K2NaTaSe6 (space group #111) by DFT-r2SCAN → net magnetic moment 0.00 μB per atom
Cs3Sc2Cl9 (space group #160) by r2SCAN+rVV10 → net magnetic moment 0.00 μB per atom
CaCu2S2 (space group #164) by r2SCAN+rVV10 → net magnetic moment 0.00 μB per atom
K2Mn(SeO3)2 (space group #166) by DFT-r2SCAN → net magnetic moment 0.00 μB per atom
C14 MgCo2 by DFT-PBE → net magnetic moment 0.90 μB per atom
Sc2Ti5B6N4 (space group #166) by DFT-PBE → net magnetic moment 0.00 μB per atom
Eu2SiO4 (space group P-3m1) by DFT-r2SCAN (remark: the magnetic order is undecided) → net magnetic moment 2.00 μB per atom [expt.: Eu2SiO4 (orthorhombic, Pnma): saturation moment per atom 1.86 μB (single crystal, 0 K)]
LiMn2GeN (space group #123) by DFT-r2SCAN → net magnetic moment 0.00 μB per atom
TaRuGe (space group P-62m) by DFT-PBE → net magnetic moment 0.00 μB per atom
LaRh2Tl (space group #194) by DFT-PBE → net magnetic moment 0.00 μB per atom
BaZnS2 (space group #62) by DFT-PBE → net magnetic moment 0.00 μB per atom
Ba3Pb4Te5Se2 (space group #166) by r2SCAN+rVV10 → net magnetic moment 0.00 μB per atom
Sr4Ni2Ti2O11 (space group #123) by DFT-r2SCAN → net magnetic moment 0.02 μB per atom
PdCrO4 (space group Pmn21) by DFT-r2SCAN → net magnetic moment 0.00 μB per atom
CaCd2Ge2 (space group #139) by DFT-r2SCAN → net magnetic moment 0.00 μB per atom
Fe2RuO3Cl4 (space group Immm) by r2SCAN+U+rVV10 → net magnetic moment 0.00 μB per atom
LiBaTaSe4 (space group #23) by r2SCANh → net magnetic moment 0.00 μB per atom
ordered MnSe0.5S0.5 (space group #187) by DFT-r2SCAN → net magnetic moment 0.00 μB per atom
B8 barium monoxide by DFT-r2SCAN → net magnetic moment 0.00 μB per atom
B1 radium sulphide by DFT-PBE → net magnetic moment 0.00 μB per atom
Pt2SI2 (space group I41/amd) by rev-vdW-DF2 → net magnetic moment 0.00 μB per atom
Na2Ag2SiS4 (space group Fddd) by r2SCAN+rVV10 → net magnetic moment 0.00 μB per atom
Cs2HfSe3 (space group Cmcm) by DFT-PBE → net magnetic moment 0.00 μB per atom
SrMg2Pt3 (space group #191) by DFT-r2SCAN → net magnetic moment 0.00 μB per atom